Simulation summary

DD-RSH-CAM predicts that Pt on Zr's site in HfZrO4 (P-1) (an ordered alloy) has a distance from the Pt atom to its nearest neighbour, O (charge -2) of 1.96 Å, a displacement of the Pt atom from the lattice site (charge -2) of 0.85 Å, a distance from the Pt atom to its nearest neighbour, O (charge -4) of 1.92 Å and a displacement of the Pt atom from the lattice site (charge -4) of 1.41 Å.